- Ba₅CrN₅ in C2/m: r2SCAN+rVV10 shifted to the HSE06 gap computed absorption edge offset above Eg 0.16 eV, lowest photon energy with direct absorption coefficient α_dir ≥ 10 μm⁻¹ 0.63 eV, α at 589 nm (direct transitions only) 10 per μm, ideal PCE at 0.5 μm absorber thickness (direct transitions only) 11.5 %
- CaAl₂Ge₂ in P6₃/mmc: r2SCAN interband contribution to ε2 at 3 eV 27, interband contribution to ε2 at 5 eV 11
- Na2SrNpF8 in I-4m2: r2SCAN electron mass m* in the basal (ab) plane 44 m_0
- C7H6ClNO5 in P-1: r2SCAN+rVV10 hole mass 8° off the c-axis 3.3 m_0, hole effective mass at 11° from the normal to the ac plane 7.9 m_0
- ScCu₅Au₆ in Cmmm: r2SCAN CIE L* 80, redness (a*) 3, yellowness (b*) 0.00, C*ab 3
- NaAg₅F₈ in C2: r2SCAN occupation n_4d per Ag atom 9.7, normalized first moment of the occupied Ag 4d projected density of states about the VBM -1.64 eV, occupation n_2p per F atom 5.7, normalized first moment of the occupied F 2p projected density of states about the VBM -3.59 eV
- orthorhombic EuCrO₃: r2SCAN+U occupation n_2p per O atom 4.9, O 2p-band center vs. EF (occupied states) -3.37 eV
- Nd₂Mo₄O₁₅ in P1̄: r2SCAN shifted to the HSE06 gap (remark: 4f levels left out) lowest photon energy with direct absorption coefficient α_dir ≥ 1 μm⁻¹ 3.92 eV, computed absorption edge offset above Eg 0.06 eV, lowest photon energy with direct absorption coefficient α_dir ≥ 10 μm⁻¹ 4.85 eV, α at 589 nm (direct transitions only) 0.00 per μm, ideal PCE at 0.5 μm absorber thickness (direct transitions only) 0.1 %